Within MACE-MPA-0 (machine-learned potential), oxygen-site nitrogen (site 7 of 7) in CsHS2O7 [P-1, #2] (1 in every 28 substituted) is found to have a substitution energy of 3.22 eV.
Within r2SCAN, Nb3CoBi [P21/m] is found to have an elastic Debye temperature θD of 307.9 K.
Within PBEsol, a substitutional rhodium impurity in rhombohedral Bi (1 in every 32 substituted) (remark: doubtful) is found to have a DOS within ~0.4 eV of EF of 0.385 states/eV per atom.
Co substituting for Li in NaLiZnO2 [C2/m] (1 in 6) was studied in revM06, where its theoretical HOMO-LUMO energy gap ΔEHL equals 2.041 eV, its net spin magnetisation per cell equals 2 Bohr magnetons and its maximum spin magnetic moment on a single atom equals 2.358 Bohr magnetons.
Within PBEsol, a (110) slab of Ti2VFe [P4/mmm, #123] (slab thickness = 6.2 Å) (remark: doubtful) is found to have a DOS within ~0.2 eV of EF of 1.111 states/eV per atom, a spin polarization near EF of 8.94 % and a maximum spin magnetic moment on a single atom of 0.883 Bohr magnetons.
Within PET-OMAD-S (machine-learned potential), SrCuBi [P-6m2, #187] is found to have a bulk modulus K of 42 GPa.
Within AM05, platinum-site silver in K3PtH5 [P4/mbm, #127] (1 in every 4 substituted) is found to have a net spin magnetisation per cell of 1 Bohr magnetons and a maximum spin magnetic moment on a single atom of 0.198 Bohr magnetons.
Ga3Al2N2P3 [Cm, #8] was studied in PBEsol, where its bulk modulus K equals 112 GPa.